Computed values

With r²SCAN, we obtain for a (101)-oriented surface of LaOBr (P4/nmm) (14.3 Å film) an IP of 4.55 eV.
Calculations on the (11-20) surface of AlBiS2 (R-3m) (10.5 Å film) with r2SCAN+SOC yield an IP of 5.26 eV.